We ran DFT-PBEsol on Ag2 Al2 S1 Se2 Te1 [P1, #1] and found that its hole mass (harmonic mean over directions) is 0.367 m_e, its shear modulus (Hill average) is 16.82 GPa, its Young's modulus (Hill average) is 44.74 GPa, its highest zone-centre vibration of the computed cell is 401.0 cm⁻¹, its energy of mixing from AgAlSeTe and AgAlSeS in the Cc structure is 10.03 meV/atom and its Poisson's ratio (Hill average) is 0.330. When Ba1 I1 Na1 O6 Sr1 [F4̄3m, #216] is calculated with HLE17 (remark: doubtful), the hole mass (harmonic mean over directions) is 2.075 m_e. We ran DFT-PBEsol on Al5 Ga1 N6 [P31m, #157] and found that its hole mass (harmonic mean over directions) is 0.678 m_e, its shear modulus (Hill average) is 116.8 GPa, its Young's modulus (Hill average) is 292.9 GPa, its elastic constant C11 is 371.8 GPa and its elastic constant C12 is 134.6 GPa. When Ca4 H1 I1 N2 [R3̄m, #166] is calculated with TASK (remark: doubtful), the hole mass (harmonic mean over directions) is 1.148 m_e. We ran r²SCAN+SOC on Cl4 Fr2 Pb1 [I4/mmm, #139] and found that its hole mass (harmonic mean over directions) is 0.344 m_e. We ran DFT (r2SCAN) on Cs1 Rb3 Te2 [P4̄m2, #115] and found that its hole mass (harmonic mean over directions) is 2.204 m_e. When Cl4 Cs2 F2 Se1 [I4/mmm, #139] is calculated with WC, the hole mass (harmonic mean over directions) is 1.887 m_e. We ran HLE17 on Al2 Ga3 N6 Tl1 [P3m1, #156] and found that its hole mass (harmonic mean over directions) is 0.584 m_e. When As4 Mg1 Si2 Zn1 [I4̄, #82] is calculated with DFT (r2SCAN), the hole mass (harmonic mean over directions) is 0.226 m_e. When Cs1 Li1 O2 Pd1 [C2/m, #12] is calculated with DFT-PBEsol (remark: doubtful), the hole mass (harmonic mean over directions) is 2.273 m_e. We ran r²SCAN-L on Cd5SSe4 [R3m] and found that its hole mass (harmonic mean over directions) is 0.252 m_e. When Sr2As2O2TeSe2 [C2/m] is calculated with DFT-PBEsol, the hole mass (harmonic mean over directions) is 0.248 m_e, the shear modulus (Hill average) is 22.79 GPa, the Young's modulus (Hill average) is 55.14 GPa, the highest zone-centre vibration of the computed cell is 668.9 cm⁻¹, the Poisson's ratio (Hill average) is 0.210 and the longitudinal speed of sound in a polycrystal is 3.481 km/s.